First-principles data

| Crystal | Space group | Case | Functional | Remark | Computed widest gap near the Fermi level [eV] | Computed gap between filled and empty levels [eV] |
|---|---|---|---|---|---|---|
| monoclinic GaB5P6 | #8 | neutral Ga-on-B antisite (site 2 of 5), simulation box of 24 atoms | HSE06 | - | 0.966 | 0.966 |
| orthorhombic InSc5N6 | #47 | - | HSE06 | - | 1.491 | 1.491 |
| cubic CaSiO3 perovskite | - | Mo-for-Si substitution, substituted fraction x = 1/8 | r²SCAN | doubtful: the run may have ended in a false, metastable or unconverged electronic or spin state | 2.026 | 0.000 |
| monoclinic NbKO3 | #6 | La-for-Nb substitution, substituted fraction x = 1/6 | GGA-PBEsol | - | 2.551 | 0.000 |